DFT results

Formula, Symmetry, System, Method, Remark, Electron work function [eV]
PdZn5, Amm2, "(110) surface, 4.6 Å film", HSE06 hybrid DFT, -, 4.4
Y₃FeAg, -, "(010) surface slab, approximately 8 Å thick, indexed in the ordered unit cell, with Cu on the outermost Ag sites", GGA-PBEsol, -, 2.9
VMo, Pm-3m, "(110) surface, 12.9 Å film", DFT-LDA, -, 4.6
Zn₂Al₇, P-31m, "(10-10) facet, slab thickness = 16.9 Å", r2SCAN+D3(BJ), -, 4.1
Ti₄C₂SbP, P-6m2, "(11-20) facet, slab thickness = 7.9 Å", r2SCAN meta-GGA, -, 4.1
Sc₂Rh₆B, Fm-3m, "(1 1 1) facet, slab thickness = 18.3 Å", HSEsol, -, 4.5
Ti₃WRu₄, R-3m, "(11-20) facet, slab thickness = 10.8 Å", HSE06 hybrid DFT, -, 4.7
MnCo₃, P-6m2, "(11-20) facet, slab thickness = 7.3 Å", GGA-PBEsol, doubtful, 4.3